First-principles data

We ran HSE on Co3PdGe4 [C2/m] and found that its formation energy is -0.03 eV per atom.
We ran DFT-LDA on MgZrO3 [P4mm] (remark: doubtful: it includes the strain energy of another functional's geometry) and found that its formation energy is -3.12 eV per atom.